Calculated properties

[DFT-r2SCAN] Y2ScAgO (P4/mmm): unscreened Drude ħω_p = 3.00 eV, minimum principal-axis bare plasma energy ħω_p,min = 2.93 eV, lowest bulk plasmon energy = 7.28 eV, solar absorptance of an opaque sample = 50 %, daylight transmittance of a 10 nm film = 27 %, hyperbolic window width = 0.00 eV
[r2SCAN+rVV10] Ba3Au2Sb2 (C2/m): unscreened Drude ħω_p = 2.62 eV, minimum principal-axis bare plasma energy ħω_p,min = 1.19 eV, lowest bulk plasmon energy = 10.45 eV, solar absorptance of an opaque sample = 62 %, daylight transmittance of a 10 nm film = 42 %, hyperbolic window width = 0.43 eV
[DFT-r2SCAN] Sr2CaRh4As3 (P-4m2): unscreened Drude ħω_p = 2.59 eV, minimum principal-axis bare plasma energy ħω_p,min = 2.41 eV, lowest bulk plasmon energy = 14.48 eV, solar absorptance of an opaque sample = 51 %, daylight transmittance of a 10 nm film = 33 %, hyperbolic window width = 0.00 eV
[DFT-r2SCAN] monoclinic Al2Ga2Mg7 (C2/m): unscreened Drude ħω_p = 5.90 eV, minimum principal-axis bare plasma energy ħω_p,min = 5.47 eV, lowest bulk plasmon energy = 12.51 eV, negative of the ratio of the real to the imaginary part of the permittivity at 633 nm = 1.4, solar absorptance of an opaque sample = 17 %, daylight transmittance of a 10 nm film = 15 %
[DFT-r2SCAN] monoclinic Nb8Ta3 (C2/m): unscreened Drude ħω_p = 7.27 eV, minimum principal-axis bare plasma energy ħω_p,min = 7.15 eV, lowest bulk plasmon energy = 13.56 eV, negative of the ratio of the real to the imaginary part of the permittivity at 633 nm = 0.17, solar absorptance of an opaque sample = 31 %, daylight transmittance of a 10 nm film = 27 %
[DFT-r2SCAN] Co2MoGa (Fm-3m): unscreened Drude ħω_p = 3.66 eV, lowest bulk plasmon energy = 16.40 eV, solar absorptance of an opaque sample = 44 %, daylight transmittance of a 10 nm film = 7 %, average interband dielectric loss factor ε″ over the 800–2500 nm band = 11
[DFT-r2SCAN] tetragonal CuRh2Zr3 (P4/mmm): unscreened Drude ħω_p = 4.51 eV, minimum principal-axis bare plasma energy ħω_p,min = 2.55 eV, lowest bulk plasmon energy = 11.97 eV, negative of the ratio of the real to the imaginary part of the permittivity at 633 nm = 0.66, solar absorptance of an opaque sample = 37 %, daylight transmittance of a 10 nm film = 41 %
[DFT-r2SCAN] cubic ZnCuPtPd (F-43m): unscreened Drude ħω_p = 5.95 eV, negative of the ratio of the real to the imaginary part of the permittivity at 633 nm = 0.39, solar absorptance of an opaque sample = 37 %, daylight transmittance of a 10 nm film = 26 %, average interband dielectric loss factor ε″ over the 800–2500 nm band = 27
[r2SCAN+U] Sr3Fe2GeO9 (P-3m1): unscreened Drude ħω_p = 1.79 eV, minimum principal-axis bare plasma energy ħω_p,min = 1.71 eV, solar absorptance of an opaque sample = 71 %, daylight transmittance of a 10 nm film = 74 %, hyperbolic window width = 0.00 eV, average interband dielectric loss factor ε″ over the 800–2500 nm band = 8.3
[DFT-r2SCAN] orthorhombic Al5Pd2Mg (Immm): unscreened Drude ħω_p = 5.69 eV, minimum principal-axis bare plasma energy ħω_p,min = 4.94 eV, lowest bulk plasmon energy = 15.83 eV, negative of the ratio of the real to the imaginary part of the permittivity at 633 nm = 0.36, solar absorptance of an opaque sample = 32 %, daylight transmittance of a 10 nm film = 21 %
[DFT-r2SCAN] rhombohedral Ga3Co3Ge (R-3m): unscreened Drude ħω_p = 5.43 eV, lowest bulk plasmon energy = 18.43 eV, negative of the ratio of the real to the imaginary part of the permittivity at 633 nm = 0.21, solar absorptance of an opaque sample = 45 %, daylight transmittance of a 10 nm film = 38 %, hyperbolic window width = 0.00 eV
[DFT-r2SCAN] cubic Ir2Si (Fm-3m): unscreened Drude ħω_p = 9.16 eV, lowest bulk plasmon energy = 3.85 eV, energy width of the transparent range above the plasmon = 0.00 eV, negative of the ratio of the real to the imaginary part of the permittivity at 633 nm = 1.5, solar absorptance of an opaque sample = 20 %, daylight transmittance of a 10 nm film = 40 %